DFT results

A Ga atom (bonded to 4 O; 3.32 Å from the defect) at interstitial H (charge +1; as a hydroxyl; nearest metals Ga at 2.5 Å, In at 2.7 Å, In at 2.7 Å, In at 2.8 Å and Zn at 3.1 Å) in low-density a-InGaZnO4 (ρ = 5.53 g/cm³) was studied in r2SCAN (remark: not checked against measurements; a learned potential made the glass; without the cell's charged background, about 0.2 eV higher per unit of positive charge; with the core hole its sign may differ), where its initial-state Ga 1s binding energy relative to the average for gallium in the defect-free film equals -0.16 eV and its defect-induced initial-state shift in the Ga 1s binding energy of the same atom equals -0.11 eV.
An ordered monolayer of the thiol C6H5F9S (R-SH → RS* + ½ H2, R = 1H,1H,2H,2H-perfluorohexyl) on bare Mo(110) was studied in optB88-vdW on rev-vdW-DF2 geometries (remark: not checked against measurements; a small difference, which magnifies errors), where its ΔE per added molecule (2.38 → 2.86 molecules/nm², ΔE < 0 favorable) equals -3.3 eV and its ΔE per added molecule (2.86 → 3.58 molecules/nm², ΔE < 0 favorable) equals -2.6 eV.
the gas-phase dissociative ionization e⁻ + C5Me5 → C9H12 (SMILES CC1=C(C)C(C)=C(C)[C]1) + CH3⁺ + 2 e⁻ (parent molecule: pentamethylcyclopentadienyl radical) was studied in PBE0-D3(BJ)//ωB97X-D3(BJ) (remark: not checked against measurements), where its thermodynamic threshold energy at 0 K equals 14.44 eV.
Within r2SCAN on r2SCAN+rVV10 geometries, substitutional N_O defect at the (010) 180° domain wall of Pca2_1 Hf0.5Zr0.5O2 (with the tetragonal pattern reversed and the polar layers in register, which is locally Pbca, cations ordered in planes that alternate along c, at +1% biaxial strain across the polar axis, charge -1, defect at (0.25, 0.75, 0.25) of the non-polar parent's cell, 3-fold O site, one defect per 53 Å² of wall, wall moving with oxygen crossing the cation plane) (remark: not checked against measurements; uncorrected for its images' field, which can attract the wall) is found to have an activation energy for the domain wall to step through the defect (easier direction) of 0.821 eV, a migration barrier for the domain-wall step through the defect, harder direction of 0.886 eV, a largest overall uphill energy for the domain wall to get past the defect, easier of the two directions of 0.883 eV and an overall migration barrier of the domain wall past the defect in the harder direction of 0.919 eV.
Within ωB97X-D3(BJ), gaseous GeH3Cl⁺ (doublet, cation of: chlorogermane) is found to have a Ge Hirshfeld charge of 0.58 e, a lowest Hirshfeld (stockholder) charge at any one hydrogen centre of 0.04 e, a maximum Hirshfeld atomic charge q_max(H) of 0.09 e, a Cl Hirshfeld charge of 0.24 e, a Ge Hirshfeld spin population of 0.15 and a least positive Hirshfeld spin population of any hydrogen atom of 0.01.
the aq. reaction producing Si(OH)2(CH3)(SiH3) + SiH4 from Si(OH)(CH3)(SiH3)2 + H2O (undissociated molecules at 1 mol/L in pure water, no explicit solvent) was studied in LC-ωPBE-D3(BJ)/SMD//B3LYP-D4 (remark: checked against only a few measurements), where its Gibbs free energy change for the reaction at 25 °C equals -102.3 kJ/mol.
A C atom (bonded to 3 H and C) of intact adsorbed RuCpEt(CO)2 on adsorbate-free Ru (0001) facet (coverage 0.99 per nm²) was studied in r2SCAN on r2SCAN+rVV10 geometries (remark: at best metastable, as a reacted form is lower), where its initial-state Bader charge of C (no core hole) equals 0.02 e.
Within r2SCAN, N on O's site next to a vacancy of La in hexagonal La2O3 (space group P-3m1) (in its lowest form at each charge) (remark: the supercell may bias an open shell's anisotropy; not checked against measurements) is found to have a formation energy shift per percent of tensile biaxial (001) strain, q = +1, at EF = EV of 113 meV/%, a strain derivative of the defect formation energy for uniaxial stress along [100] (tensile strain positive), charge state +1, EF at the VBM, minimum over defect orientations of 11 meV/% and a max. dE_f/dε over orientations (uniaxial stress ∥ [100], tensile ε > 0, q = +1, EF = E_VBM) of 27 meV/%.
Within r2SCAN + a Boltzmann size-effect model, cubic In3Mg (space group Pm-3m) ((001) top surface, current in that plane and perpendicular to [100], single crystal with fully diffuse surfaces) (remark: not checked against measurements; its bulk resistivity comes from a calculation that missed its lab check) is found to have a 295 K resistivity of a 5 nm-thick film of 16.4 μΩ-cm, a 295 K resistivity of a 10 nm-thick film of 12.4 μΩ-cm and a 295 K resistivity of a 20 nm-thick film of 10.2 μΩ-cm.
Within transition-state theory on HSE06-D3(BJ)//r2SCAN+rVV10, the reaction O-H* + butanal → O-(butanal·H)* on monoclinic ZrO2(-111), hydroxylated (4.5 bridging OH per nm²) (1.33 nm² cell, gas at 10 Pa) (remark: r2SCAN+rVV10 missed its lab check on sticking probabilities; includes a rearrangement of the surface; the product can fall back, so it assumes a further step that takes 1 s) is found to have a log10 of the net rate per site in s⁻¹ at 150 °C, ignoring competing reactions of -7.6, a log10 of the net rate per site in s⁻¹ at 250 °C, ignoring competing reactions of -8.9, a log10 of the net rate per site in s⁻¹ at 350 °C, ignoring competing reactions of -9.8 and a log10 of the net rate per site in s⁻¹ at 450 °C, ignoring competing reactions of -10.5.
An O atom (bonded to 1 In and 3 Zn; 3.27 Å from the defect) at an O vacancy (charge 0; the missing O was bonded to 1 In, 1 Ga and 2 Zn; nearest metals Ga at 1.7 Å, Zn at 1.7 Å, In at 1.8 Å, Zn at 2.3 Å and In at 3.4 Å) in amorphous In-Ga-Zn-O (In:Ga:Zn = 1:1:2) was studied in LAK on r2SCAN geometries (remark: such values missed their lab check; a learned potential made the glass), where its C_Q(¹⁷O) equals 3.41 MHz.
an added In atom in a-SiCN:H (H content 39 at.%) (charge +1, Fermi level at mid-gap, mean over cells' lowest sites) was studied in DD-PBE0 on r2SCAN geometries (remark: not checked against measurements; the glass is a bond-switching model; the glass settled further in some cells), where its solution energy relative to a free In atom equals -0.91 eV.
Within r2SCAN, cubic Ta (space group Im-3m) (in tension along [221], other stresses relaxed) is found to have a relative change in volume ΔV/V0 under 1% tensile strain of 0.3 %, a relative change in volume ΔV/V0 under 2.5% tensile strain of 0.8 %, a relative change in volume ΔV/V0 under 5% tensile strain of 1.7 %, a relative change in volume ΔV/V0 under 7.5% tensile strain of 2.4 %, a relative change in volume ΔV/V0 under 10% tensile strain of 3.0 % and a relative change in volume ΔV/V0 under 12.5% tensile strain of 3.8 %.
Within B3LYP-D4/C-PCM with no outer waters, the [Cu(CHN4)(H2O)4]⁺ cation in water (square pyramidal, doublet, ligand bound by 1 ring N; ligand, in any protonation state: tetrazolate) is found to have an O-H bond distance (most positive H) of 0.973 Å, a zero-point energy correction of 357.3 kJ/mol and a Cu coordination number of 5.
the reaction SiH2OH* → SiHOH* + H* on Si-terminated tetragonal WSi2(112) was studied in harmonic transition-state theory on rev-vdW-DF2 (remark: this method missed its lab check on barriers), where its log10 kf(200 °C) in s⁻¹ equals 6.5, its log10 kf(300 °C) in s⁻¹ equals 7.7, its log10 kf(400 °C) in s⁻¹ equals 8.5 and its log10 of the backward rate constant in site⁻¹ s⁻¹ at 300 °C and unit coverages equals 4.8.
Within PBEsol ΔSCF on r2SCAN+rVV10 geometries, a C atom (in a molecule with no bond to the surface; bonded to H and 2 C; one of 5 alike) of intact adsorbed aniline on α-cristobalite SiO2(101) with 4.9 single silanols per nm² (coverage 0.61 per nm²) (remark: its lab check passed, but had no case like this) is found to have a BE(C 1s) relative to E_vac of the surface prior to adsorption (single-line experimental calibration) of 290.24 eV.
One impact of a neutral 14.3 eV Xe atom on uncovered Pt(111) substrate (incident at 45° from the normal, on a line that passes 1.08 Å from Pt at the top and 1.87 Å from Pt at the top, slab at 0 K, depths below the host's highest atom, negative above it) was studied in r2SCAN molecular dynamics (remark: one trajectory, not a mean), where its kinetic energy (KE) of the substrate atoms at a simulation time of 315.3 fs equals 2.42 eV.
Pd on Zn's site in wurtzite ZnO (space group P63mc) (net spin 2 μB at charge 0 and 1 μB at charge -1) was studied in HISS (remark: such barriers missed their lab check, and real ones can be far lower), where its classical electron capture barrier at charge 0 from the configuration coordinate diagram equals 0.09 eV, its Marcus barrier height for electron trapping at the defect with charge 0 equals 0.09 eV, its classical h⁺ capture barrier (CCD curve crossing, q_initial = -1) equals 0.82 eV and its nonradiative hole capture barrier in the Marcus approximation, charge state -1 before capture equals 0.75 eV.
Within r2SCAN, a Ga atom (neighbours O at 1.82, 1.83, 1.84 and 1.90 Å; nearest metal Ga at 3.05 Å; 4.78 Å from the defect) at an O vacancy holding one H (charge 0; as H on metal; the missing O was bonded to 3 Ga; nearest metals Ga at 1.6 Å, Ga at 1.9 Å, Ga at 2.1 Å, Ga at 3.6 Å and Ga at 3.6 Å) in Ga-Zn-O in the amorphous phase (Ga:Zn at. ratio 2:1) (remark: a learned potential made the glass; this form is never the stable one in HSE06) is found to have an integrated s spin density within the atom's PAW sphere of 0.004 electrons, an α minus β p-electron population in the atom's PAW sphere of 0.002 electrons and a d-orbital spin population in the atom's PAW sphere of 0.001 electrons.
The reaction HfCpCl3 → Hf(C5H5)Cl2* + Cl* (HfCpCl3 = trichloro(cyclopentadienyl)hafnium) on amorphous MoO3 with 4.1 OH per nm² (a model of molybdenum's native oxide) (1.46 nm² cell) was studied in rev-vdW-DF2//r2SCAN+rVV10 (remark: not checked against measurements; one patch of a glass that a learned potential made), where its energy change of reaction from isolated reactants to adsorbed products equals -0.87 eV.
The band of the scissor of NH2 bonded to Al and Hf (one mode per cell) at the reacting site after the step N-H* + Hf(NMe2)4 → N-Hf(NMe2)3* + HNMe2 on AlN(10-10) surface with each top-layer Al capped by one NH2 and each top-layer N by one H (0.9 nm² cell) was studied in rev-vdW-DF2 (remark: not checked against measurements; the product may have lower forms), where its out-of-plane IR intensity per cell equals 1.2 km/mol.
Within rev-vdW-DF2, a 4-layer stack of InSe in AbbA BccB AbbA BccB stacking (sites lettered from the bottom, anions in capitals, in an applied vertical field D/ε0, positive upward, atoms held fixed) (remark: not checked against measurements) is found to have a computed band gap Eg under a -2 V/nm external electric field of 0.493 eV, a computed band gap Eg under a -1 V/nm external electric field of 0.568 eV, a computed band gap Eg under a -0.4 V/nm external electric field of 0.591 eV, a computed band gap Eg under a 0 V/nm external electric field of 0.595 eV, a computed band gap Eg under a 0.4 V/nm external electric field of 0.590 eV and a computed band gap Eg under a 1 V/nm external electric field of 0.567 eV.
An N atom (bonded to 2 C, and to Ti of the surface) of intact adsorbed pyridine on clean TiN(100) slab (coverage 0.86 per nm²) was studied in PBEsol ΔSCF on r2SCAN+rVV10 geometries (remark: its lab check passed, but had no case like this), where its nitrogen 1s electron binding energy below the Fermi level after calibration against a single experimental peak equals 397.94 eV and its XPS chemical shift of N 1s from the substrate component equals 0.51 eV.
A C atom (bonded to 3 C and Ru; one of 2 alike) of intact adsorbed Ru(EtCp)2 on Ir(111)-(2×2)-O (θ = 1/4, fcc sites) (coverage 0.98 per nm²) was studied in r2SCAN ΔSCF on r2SCAN+rVV10 geometries (remark: not checked against measurements; partly dissociated, with a bond stretched by over 18%), where its initial-state part of the C 1s shift (relative to C bonded to 3 C and Ru in gaseous Ru(EtCp)2, after adding the adsorbate-free surface's work function) equals 2.13 eV.
Within RPBE//rev-vdW-DF2, the reaction CH3CH(CH3)NC(CH3)NC(CH2)CH3* → CH3CH(CH2)NC(CH3)NC(CH2)CH3* + H* on Cu(111) (remark: not checked against measurements) is found to have a surface reaction energy ΔE, each adsorbate in its own cell of 0.96 eV.
hexagonal C (space group P63/mmc) (graphitic structure, in tension along [2-1-10], other stresses relaxed) was studied in r2SCAN+rVV10, where its lateral strain ε_lat normal to the plane containing the load axis and [0001] at 25% longitudinal tensile strain equals -2.4 %, its lateral strain ε_lat normal to the plane containing the load axis and [0001] at 27.5% longitudinal tensile strain equals -2.4 %, its lateral strain ε_lat normal to the plane containing the load axis and [0001] at 30% longitudinal tensile strain equals -2.6 %, its lateral strain ε_lat normal to the plane containing the load axis and [0001] at 32.5% longitudinal tensile strain equals -2.6 %, its lateral strain ε_lat normal to the plane containing the load axis and [0001] at 35% longitudinal tensile strain equals -2.7 % and its lateral strain ε_lat normal to the plane containing the load axis and [0001] at 37.5% longitudinal tensile strain equals -2.8 %.
an adlayer of acac on Sc/Si-terminated ScSi(010) (axes c < a < b) (1.6 nm² cell, acac: acetylacetonate) was studied in rev-vdW-DF2 (remark: not checked against measurements; the program warned about an electronic state; may be far too high, as forms that rebuild the surface were set aside), where its ΔEf per adsorbate at θ = 4.4 nm⁻² (ref. CH4(g), H2O(g), H2(g)) equals 3.16 eV.
Within ωB97M-V//r2SCAN+rVV10, the reaction [C5H7O2]* + Ru(tmm)(CO)3 → [C5H7O2]Ru(tmm)(CO)2* + CO (Ru(tmm)(CO)3 = tricarbonyl(trimethylenemethane)ruthenium) at a full inhibitor layer of acetylacetone (enol) (bound by Hacac + OH* → C5H7O2* + H2O; 3.3 per nm²) on amorphous HfO2 surface bearing 6.7 OH groups per nm² (1.19 nm² cell) (remark: not checked against measurements; one patch of a glass that a learned potential made) is found to have a TS energy relative to separated reactants of 1.55 eV, a surface reaction barrier starting from the adsorbed state of 2.16 eV, an energy change of reaction from isolated reactants to adsorbed products of 1.10 eV and an E(separated products) − E(separated reactants) of 1.12 eV.
Within r2SCAN-D4//ωB97X-D3(BJ), gaseous CH2F (name: fluoromethyl radical) (remark: not checked against measurements) is found to have a VIE of 9.71 eV and an anion VDE of 0.78 eV.
the gas-phase dissociative electron attachment e⁻ + GeMe3(NHMe) → GeMe2(NHMe) + CH3⁻ was studied in ωB97M-V//ωB97X-D3(BJ) (remark: not checked against measurements), where its thermodynamic threshold energy at 0 K equals 3.26 eV.
Ta adatom on freestanding h-BN monolayer with a one-ring, six-atom pore, 6 rim atoms each bonded to one H (where it lands, in a periodic sheet of 72 atoms) was studied in r2SCAN+rVV10, where its E_HOMO − E_vac (atom side) equals -3.90 eV and its LUMO energy relative to the vacuum level on the atom's side equals -2.53 eV.
a pair of neutral Sr and Cd atoms in vacuum (lowest electronic state found, relative to the separate atoms) was studied in scalar-relativistic r2SCAN (remark: not checked against measurements), where its V(r = 1.3 Å) equals 62.62 eV, its V(r = 1.4 Å) equals 43.23 eV, its V(r = 1.5 Å) equals 30.27 eV, its V(r = 1.6 Å) equals 21.51 eV, its V(r = 1.8 Å) equals 11.41 eV and its V(r = 2 Å) equals 6.374 eV.